Simulation summary

wurtzite CuH / r²SCAN / root-mean-square displacement of copper along the c axis at 298 K 0.146 Å / 298 K rms displacement ⟨u_⊥c²⟩^(1/2) of copper atoms 0.143 Å / root-mean-square displacement of hydrogen along the c axis at 298 K 0.174 Å / 298 K rms displacement ⟨u_⊥c²⟩^(1/2) of hydrogen atoms 0.164 Å